Computed values

[rev-vdW-DF2] formation of adsorbed carbon and boron atoms from BC adsorbed on Ir(211) (remark: this method missed its lab check): forward activation barrier from the adsorbed reactant = 0.83 eV
[r²SCAN on r²SCAN+rVV10 geometries] bare TiN(100), intact adsorbed SiH4, coverage 0.86 per nm²: Φ (with adsorbate) = 3.08 eV
[ωB97M-V//r²SCAN+rVV10] bare amorphous Al2O3, reaction Al(CF3COO)3* + 3 H* (on O) → Al vacancy holding 3 H + Al(CF3COO)3(g) at a top Al atom (originally bonded to 3 O), 1.11 nm² cell (remark: not checked against measurements; crowded by its periodic images; one patch of a glass that a learned potential made): desorption energy of the volatile etch product = 5.21 eV
[r²SCAN+rVV10//rev-vdW-DF2] the reaction CHCHCHCCH* → CHCHCH* + CHC* on Hf/N-terminated HfN(100) (remark: the same calculation in rev-vdW-DF2 missed its lab check; the program warned about an electronic state): forward activation barrier from the adsorbed reactant = 0.62 eV
[ωB97M-V/C-PCM//B3LYP-D4] the aqueous cleavage of the Si-O bond of Si(NHSiH3)2(OH)-OSiH3 (a cluster model of silicon oxynitride) by H3PO4, 3 further explicit waters, etchant at 1 mol/L, an alternative to the lowest path found, associative path (remark: this method missed its lab check): ΔG‡(25 °C, largest rise from reactants or any earlier minimum) = 70.8 kJ mol⁻¹
[scalar-relativistic MP2] neutral Nb atom interacting with a neutral Xe atom in vacuum, state: lowest found, energy reference: free atoms (remark: not checked against measurements): interatomic potential at 0.8 Å = 643.3 eV, interatomic potential at 0.9 Å = 413.9 eV, interatomic potential at 1 Å = 276.3 eV, interatomic potential at 1.1 Å = 187.8 eV, interatomic potential at 1.2 Å = 128.5 eV, interatomic potential at 1.3 Å = 88.96 eV
[a collision-limit estimate on r²SCAN-D4//PBE0-D3(BJ)] gas-phase reaction AlH2(OH) → AlH(OH) + H (remark: not checked against measurements): upper-bound log10 k(p→∞) at 200 °C, with k in s⁻¹ = -20.4, upper-bound log10 k(p→∞) at 300 °C, with k in s⁻¹ = -14.0, upper-bound log10 k(p→∞) at 400 °C, with k in s⁻¹ = -9.4
[r2SCAN] amorphous InGaZnO₄ generated with a cooling rate of 3 K/ps, Zn atom (bonded to 4 O; 3.81 Å from the defect) at interstitial H (charge -1; as a hydroxyl; nearest metals Ga at 2.4 Å, Zn at 2.5 Å, Ga at 2.5 Å, Zn at 2.7 Å and Zn at 2.8 Å) (remark: such values missed their lab check; a learned potential made the glass; it may ionize in a larger cell; metals trap two of the electrons, and in HSE06 such forms are almost never as stable as charge +1; includes a lasting rearrangement of the glass; the sign means little, as η is near 1): ⁶⁷Zn quadrupole coupling constant (C_Q) = 15.0 MHz, quadrupolar asymmetry = 0.94
[ωB97X-D3(BJ)] gaseous MoCl4(PMe3)2⁺, doublet, cation of: tetrachlorobis(trimethylphosphine)molybdenum: widest Cl–Mo–P angle = 137 degrees, angle P-Mo-P = 140 degrees
[CCSD(T)//ωB97X-D3(BJ)] gas-phase ion-pair formation e⁻ + MeNO2 → CH2NO2⁺ (rearranged) + H⁻ + e⁻, parent molecule: nitromethane (remark: not checked against measurements): 0 K thermochemical threshold energy = 12.77 eV
[PBEsol ΔSCF on r²SCAN+rVV10 geometries] clean Si(100)-p(2×2) surface with asymmetric dimers, surface Si atom (bonded to H and 3 Si; 0.2 Å below the adsorbate-free surface's top heavy atom) beside reacted HBr (split into Br (on Si) and H (on Si)), θ = 0.85 nm⁻² (remark: its lab check passed, but had no case like this; other products may be lower): EB(Si 2p3/2) (adsorbate-free surface E_vac = 0, calibrated to one experimental line) = 104.63 eV, Si 2p3/2 binding energy shift relative to the substrate peak = 0.29 eV
[HSE06 on r²SCAN geometries] extra Ru atom in H-free amorphous silicon oxycarbide with 9% C, +1 charge state, Fermi level at the middle of the gap, averaged over supercells using the most stable site in each (remark: not checked against measurements; the glass is a bond-switching model): solution energy with a gas-phase Ru atom as reference = -1.52 eV
[LDA] AbC AcB-stacked antiparallel bilayer SnSe₂, atomic planes listed from the bottom, A/B/C for anions and a/b/c for cations (remark: not checked against measurements): VBM relative to the vacuum level above = -5.998 eV, E_CBM w.r.t. the vacuum above the top surface = -5.503 eV
[LDA] TiO₂/GeO₂ superlattice (rutile phase, (001) stacking), 3 and 3 cation planes in turn, stress-free, space group Amm2, the ideal rutile cell's axes a ≤ b, single domain at 0 K and fixed strain (remark: the same calculation in r2SCAN+rVV10 missed its lab check; the cell is polar, so this may be a frozen ferroelectric's response; undoped rutile TiO2 comes out much too soft): lowest principal static k-value = 25.4, middle eigenvalue of the static dielectric tensor = 38.1, maximum principal static relative permittivity = 48.5
[rev-vdW-DF2] PF₃* on N-precovered Ru(0001), 3.8 N nm⁻², A = 1.59 nm² (remark: this method missed its lab check on clean surfaces): adsorption energy ΔE_ads (exothermic negative) = -1.64 eV
[CCSD(T)//ωB97X-D3(BJ)] gas-phase reaction e + GaHF → GaF + H⁺ + 2e (remark: not checked against measurements): 0 K thermochemical threshold energy = 14.41 eV
[scalar-relativistic PBE0] neutral V atom interacting with a neutral Cr atom in vacuum, energy: CM frame, scattering: classical, potential: repulsive part, state: lowest found (remark: not checked against measurements): momentum transfer cross-section σmt at a collision energy of 100 eV = 2.75 Å², momentum transfer cross-section σmt at a collision energy of 300 eV = 1.75 Å², momentum transfer cross-section σmt at a collision energy of 1000 eV = 0.983 Å², momentum transfer cross-section σmt at a collision energy of 3000 eV = 0.488 Å²
[PBEsol on HSE06 geometries] HfZrO₄ in Pc, Hf-site Si, polar orthorhombic phase, Hf and Zr in alternate (001) planes, charge -1, spin 1/2, about C1 symmetry, nucleus: Si with 3 O at 1.67 to 1.70 Å, part of the defect and with the most spin (remark: the isotropic part lacks core polarization): ²⁹Si isotropic hyperfine coupling constant = -1558 MHz, A_dip(²⁹Si) (A∥ = A_iso + 2A_dip) = -52.0 MHz
[B2GP-PLYP-D3(BJ)//ωB97X-D3(BJ)] the gas-phase dissociation Ti(iPr)Cl3 → Ti(iPr)Cl2 + Cl (remark: not checked against measurements): BDE(0 K) = 4.45 eV
[r2SCAN] amorphous gallium-zinc oxide (1:5 Ga:Zn), O atom (bonded to 4 Zn; 2.99 Å from the defect) at an O vacancy (charge 0; the missing O was bonded to 4 Zn; nearest metals Zn at 1.6 Å, Zn at 1.7 Å, Zn at 1.7 Å, Zn at 1.9 Å and Zn at 3.7 Å) (remark: such values missed their lab check; a learned potential made the glass): ¹⁷O quadrupole coupling C_Q (eQV_zz/h) = -2.25 MHz, quadrupolar asymmetry = 0.45
[ωB97M-V//ωB97X-D3(BJ)] gas-phase reaction e + CrO₂Cl₂ → CrO₂Cl + Cl⁺ + 2e (remark: not checked against measurements; unsure, as CCSD(T) disagrees; the double hybrid and the other functionals disagree): 0 K thermochemical threshold energy = 15.72 eV
[HSE06 ΔSCF on r²SCAN+rVV10 geometries] bare monoclinic ZrO2(-111), C atom (bonded to H, N and C; one of 2 alike) of intact adsorbed pyridine, coverage 0.75 per nm² (remark: not checked against measurements): core-level C 1s binding-energy shift (relative to C bonded to H, N and C in gaseous pyridine) = 0.05 eV
[r2SCAN] amorphous phase of In-Ga-Zn-O with 5:1:6 cation stoichiometry, Zn atom (bonded to 4 O; 3.83 Å from the defect) at interstitial H (charge +1; as a hydroxyl; nearest metals Zn at 2.5 Å, Zn at 2.6 Å, In at 2.7 Å, In at 3.0 Å and Zn at 3.3 Å) (remark: such values missed their lab check; a learned potential made the glass): ⁶⁷Zn quadrupole coupling constant (C_Q) = -23.7 MHz, quadrupolar asymmetry = 0.23
[r²SCAN+rVV10] polar orthorhombic (Pca21) HfO2 with Sc on 6.25% of the cation sites and compensating vacancies on 1.56% of the O sites, (111) film at +1% biaxial strain, one quasi-random Hf30Sc2O63 cell (remark: not checked against measurements): unit-cell parameter a = 5.244 Å, lattice parameter b = 5.035 Å, unit-cell parameter c = 5.079 Å